Computed values

InSnI3 (indium tin iodide) (R3c, #161) was studied in r2SCAN, where its magnetic moment equals 0.00 μB/atom. Zr2NiAs (zirconium nickel arsenide) (Pmmn, #59) was studied in r2SCAN, where its magnetic moment equals 0.00 μB/atom. YCuZn (Pnma) was studied in r2SCAN, where its magnetic moment equals 0.00 μB/atom. the Zr-Pd-Ag-In compound ZrPdAgIn (F-43m, #216) was studied in r2SCAN, where its magnetic moment equals 0.00 μB/atom.